Computed values

Crystal & Space group & System & measured & Method & Result \\
\hline
hcp Ir & P63/mmc & -3% biaxial strain in the (11-20) plane & - & DFT-PBE & DOS near EF (about ±0.2 eV) 1.211 states/eV per atom; strain energy per atom 56.62 meV atom⁻¹; direction-averaged in-plane stress σip (positive for tension) -20.79 GPa \\
elemental manganese & Im-3m & - & Mn (α (A12), I-43m): ordered moment = 0.5 μB (for Mn, 24g1 site) & DFT-PBEsol & DOS near EF (about ±0.2 eV) 1.990 states/eV per atom; Fermi velocity averaged over the Fermi surface 2.850 10⁵ m/s; DOS spin polarization near EF 40.53 %; largest atomic spin magnetic moment 0.704 Bohr magnetons \\
β-TaRu & - & - & - & DFT-PBE & DOS near EF (about ±0.2 eV) 1.553 states/eV per atom \\
Ru2Cu3 & R-3m & -0.5% biaxial strain in the (0001) plane & - & DFT-PBE & DOS near EF (about ±0.2 eV) 0.766 states/eV per atom \\
CoNiCu & Imm2 & +3% biaxial strain in the (100) plane, other dimensions held & - & DFT-PBEsol & DOS near EF (about ±0.2 eV) 1.232 states/eV per atom; Fermi velocity averaged over the Fermi surface 2.263 10⁵ m/s; DOS spin polarization near EF -73.68 %; largest atomic spin magnetic moment 1.704 Bohr magnetons; strain energy per atom 26.07 meV atom⁻¹; direction-averaged in-plane stress σip (positive for tension) 12.19 GPa \\
CuC2N2S2 & P-1 & +2% biaxial strain in the (010) plane & - & PBE+D3(BJ) & DOS near EF (about ±0.2 eV) 0.247 states/eV per atom; strain energy per atom 0.612 meV atom⁻¹; direction-averaged in-plane stress σip (positive for tension) 0.390 GPa \\
Mo2Rh & Fm-3m & - & - & DFT-PBE & DOS near EF (about ±0.2 eV) 1.188 states/eV per atom; Fermi velocity averaged over the Fermi surface 3.556 10⁵ m/s \\
Co2AlSi2 & P-3m1 & - & - & TPSS & DOS near EF (about ±0.2 eV) 0.288 states/eV per atom \\